compound & symmetry & expt. & theory & result \\
\hline
Re$_{3}$S$_{4}$Cl & No. 2 & - & PBE+D3(BJ) & volume 20.1 Å³/atom \\
Be2YN2Cl & P-6m2 & - & PBE & density 3.965 g/cm³; mean distance to the nearest neighbour 2.013 Å; lattice constant a 3.125 Å; lattice constant c 8.435 Å; mean distance from the Y site to its 6 nearest neighbours 2.376 Å \\
Y2Al2BN5 & R3m & - & PET-MAD-S 1.6 (machine-learned potential) & volume 12.6 Å³/atom \\
HfTiO$_{4}$ & No. 119 & HfTiO4 (orthorhombic, Pbcn): refractive index 2.08 (film, at 550 nm, as deposited, XPS Hf:Ti 0.48:0.52) & PBE & mean electronic relative permittivity 5.387; long-wavelength refractive index (mean over directions) 2.321; birefringence (extraordinary less ordinary index) -0.146 \\